Simulation summary

We ran r²SCAN+rVV10 with HSE06 band edges on a MgCu2-type ZrW₂(111)/rhombohedral MgB₉N(0001) Schottky contact (remark: this method failed a lab check: a barrier's change between two metals on one substrate) and found that its φBn is 0.737 eV and its φBp is 1.62 eV. When a CsCl-type YAg(100)/cubic CoAl₂O₄(100) Schottky contact is calculated with r²SCAN+rVV10 with HSE06 band edges (remark: this method failed a lab check: a barrier's change between two metals on one substrate), the φBn is 2.24 eV and the φBp is 2.85 eV. When 1L-SnSe₂ in contact with Zn(101̄0) is calculated with r²SCAN+rVV10 with HSE06 band edges (remark: this method failed a lab check: a barrier's change between two contacts, against spectra), the φBn is 0.0706 eV and the φBp is 1.36 eV. We ran r²SCAN+rVV10 with HSE06 band edges on a cubic ZrN(100)/cubic BAs(110) Schottky contact (remark: this method failed a lab check: a barrier's change between two metals on one substrate) and found that its φBn is 1.60 eV and its φBp is 0.150 eV. When a tetragonal Ir₃Si(101)/monoclinic Y₂Si₂O₇(110) Schottky contact is calculated with r²SCAN+rVV10 with HSE06 band edges (remark: this method failed a lab check: a barrier's change between two metals on one substrate), the φBn is 2.97 eV and the φBp is 3.64 eV. When a B2 PrHg(100)/cubic BaF₂(111) Schottky contact, fit 3 is calculated with r²SCAN+rVV10 with HSE06 band edges (remark: this method failed a lab check: a barrier's change between two metals on one substrate; 4f levels left out), the φBn is 1.23 eV and the φBp is 7.61 eV. When a cubic ScAl₃(110)/monoclinic SrBiO₃(010) Schottky contact is calculated with r²SCAN+rVV10 with HSE06 band edges (remark: this method failed a lab check: a barrier's change between two metals on one substrate), the φBn is -0.392 eV and the φBp is 1.48 eV. We ran r²SCAN+rVV10 with HSE06 band edges on a tetragonal MoSi₂(001)/rhombohedral MoS₂(0001) Schottky contact (remark: this method failed a lab check: a barrier's change between two metals on one substrate) and found that its φBn is 0.605 eV and its φBp is 0.806 eV. In experiments on Pt on Ga2O3 (β), the Schottky barrier for electrons is 1.04 eV (298 K, Pt/Au contact on bulk crystal). When a face-centered cubic Pt(111)/rhombohedral Ga₂O₃(0001) Schottky contact is calculated with r²SCAN+rVV10 with HSE06 band edges (remark: this method failed a lab check: a barrier's change between two metals on one substrate), the φBn is 1.87 eV and the φBp is 2.77 eV. We ran r²SCAN+rVV10 with HSE06 band edges on a tetragonal Zr₂Ni(110)/rhombohedral Fe₂O₃(101̄1) Schottky contact (remark: this method failed a lab check: a barrier's change between two metals on one substrate) and found that its φBn is 1.04 eV and its φBp is 2.41 eV. When a face-centered cubic Al(111)/chalcopyrite AgGaTe₂(110) Schottky contact, fit 2 is calculated with r²SCAN+rVV10 with HSE06 band edges (remark: this method failed a lab check: a barrier's change between two metals on one substrate), the φBn is 0.388 eV and the φBp is 0.671 eV. When Rh(111)/orthorhombic perovskite-structured LaGaO₃(120) is calculated with r²SCAN+rVV10 with HSE06 band edges, the φBn is 2.77 eV. We ran r²SCAN+rVV10 with HSE06 band edges on a hexagonal WC(112̄0)/orthorhombic SrCO₃(100) Schottky contact (remark: this method failed a lab check: a barrier's change between two metals on one substrate) and found that its φBn is 2.23 eV and its φBp is 4.17 eV. When a monoclinic HfTe₃(001)/tetragonal Ba₂SnO₄(001) Schottky contact is calculated with r²SCAN+rVV10 with HSE06 band edges (remark: this method failed a lab check: a barrier's change between two metals on one substrate), the φBn is 3.42 eV and the φBp is 1.00 eV. When a hexagonal Ru(0001)/tetragonal CdAs₂(110) Schottky contact, fit 2 is calculated with r²SCAN+rVV10 with HSE06 band edges (remark: this method failed a lab check: a barrier's change between two metals on one substrate), the φBn is 0.302 eV and the φBp is 0.608 eV. We ran r²SCAN+rVV10 with HSE06 band edges on a cubic CoSi(110)/monoclinic As₂Se₃(010) Schottky contact (remark: this method failed a lab check: a barrier's change between two metals on one substrate) and found that its φBn is 1.56 eV and its φBp is 0.406 eV. When Cu(111)/HfO₂(101) (tetragonal zirconia type) is calculated with r²SCAN+rVV10 with HSE06 band edges, the φBn is 2.35 eV. When a fcc Cu(111)/rhombohedral MgB₉N(0001) Schottky contact is calculated with r²SCAN+rVV10 with HSE06 band edges (remark: this method failed a lab check: a barrier's change between two metals on one substrate), the φBn is 1.43 eV and the φBp is 0.928 eV. When Ta(110)/rock salt-structured LiF(001) is calculated with r²SCAN+rVV10 with HSE06 band edges, the φBn is 4.87 eV. When a tetragonal FePd(001)/orthorhombic CaSnO₃(100) Schottky contact is calculated with r²SCAN+rVV10 with HSE06 band edges (remark: this method failed a lab check: a barrier's change between two metals on one substrate), the φBn is 0.183 eV and the φBp is 4.02 eV. We ran r²SCAN+rVV10 with HSE06 band edges on a 3C-Ag(100)/tetragonal CaHI(001) Schottky contact (remark: this method failed a lab check: a barrier's change between two metals on one substrate) and found that its φBn is 0.844 eV and its φBp is 3.07 eV. We ran r²SCAN with HSE06 band edges on the MoSi₂–AlGaSb₂(001) interface (remark: this method failed a lab check: a barrier's change between two contacts on one III–V crystal; this method failed a lab check: a barrier's change between two nitrides or other such compounds on Si or Ge) and found that its φBn is 0.601 eV and its φBp is 0.247 eV. When Ir(001)/HfO₂(111) (baddeleyite type) is calculated with r²SCAN+rVV10 with HSE06 band edges, the φBn is 2.33 eV. We ran r²SCAN+rVV10 with HSE06 band edges on 1L-HfS₂ in contact with Ir(111) (remark: this method failed a lab check: a barrier's change between two contacts, against spectra) and found that its φBn is 0.568 eV and its φBp is 1.48 eV.